Simulation summary

With SCAN+rVV10, we obtain for Cu on the Pt site (Cu_Pt) (10-fold site) in MoPt2Si3 in Pmc21, orthorhombic (1-in-8 replacement) (remark: doubtful: it includes the strain energy of another functional's geometry) a substitution energy of 1.75 eV. With r²SCAN+D3(BJ)+SOC, we obtain for Zr on the La site (Zr_La) (site 1 of 2) in Ca3La3Sn4 in Amm2, orthorhombic (1-in-9 replacement) (remark: doubtful: it includes the strain energy of another functional's geometry) a substitution energy of 1.62 eV. Calculations on In on the Cu site (In_Cu) in Bi2CuO4 (copper bismuth oxide) in I4/mmm, tetragonal (1-in-5 replacement) with HSE06 (remark: doubtful: it includes the strain energy of another functional's geometry) yield a substitution energy of -1.35 eV. Calculations on Hg on the Au site (Hg_Au) in Zr2PdAu in P4/mmm, tetragonal (1-in-8 replacement) with r²SCAN yield a substitution energy of 0.72 eV. Calculations on Cd substituting for Cu in Cu2FeSnS4 in I-42m (1 in 8) with r²SCAN+rVV10 (remark: not the ground state; doubtful: it includes the strain energy of another functional's geometry) yield a substitution energy of 0.25 eV. Calculations on C on the O site (C_O) (3-fold site) in SrSnO3 (strontium stannate) in Imma, orthorhombic (1-in-18 replacement) with GGA-PBEsol yield a substitution energy of 7.89 eV. Calculations on Na substituting for Y in M'-YTaO4 in P2/c (1 in 4) with HSE06 (remark: doubtful: it includes the strain energy of another functional's geometry) yield a substitution energy of 10.79 eV. Calculations on S on the O site (S_O) in SrSiO3 (strontium metasilicate) in Pm-3m, cubic (1-in-24 replacement) with SevenNet-0 (machine-learned potential) yield a substitution energy of 4.00 eV. With LDA, we obtain for Sb on the Pt site (Sb_Pt) (site 1 of 2) in D024 TiPt3 (1-in-24 replacement) (remark: doubtful: it includes the strain energy of another functional's geometry) a substitution energy of 2.13 eV. With mBEEF, we obtain for As on the N site (As_N) (site 1 of 5) in Ga8N5P3 in P3m1, trigonal (1-in-15 replacement) (remark: doubtful: it includes the strain energy of another functional's geometry) a substitution energy of 0.45 eV. With HSE06, we obtain for Ge on the O site (Ge_O) (4-fold site) in pyrochlore indium disilicate (1-in-28 replacement) a substitution energy of 9.05 eV. With AM05, we obtain for Sn substituting for In (site 1 of 5) in In5GaAs4Sb2 in Pmm2 (1 in 10) (remark: doubtful: it includes the strain energy of another functional's geometry) a substitution energy of 0.63 eV. Calculations on Bi on the As site (Bi_As) (next to 6 Zr) in HfZr3Sb2As2 in P3m1, trigonal (1-in-8 replacement) with LDA (remark: doubtful: it includes the strain energy of another functional's geometry) yield a substitution energy of 2.42 eV. With r²SCAN+rVV10, we obtain for As on the N site (As_N) (site 3 of 5) in Hf3Zr3CN5 in Pmm2, orthorhombic (1-in-10 replacement) a substitution energy of 4.66 eV. Calculations on Zn substituting for Ti in C15 TiCo2 in Fd-3m (1 in 8) with MS1 (remark: doubtful: it includes the strain energy of another functional's geometry) yield a substitution energy of 1.12 eV. Calculations on Bi substituting for Se (site 2 of 2) in Cd2Zn2SSe3 in Amm2 (1 in 12) with GGA-PBEsol yield a substitution energy of 2.67 eV.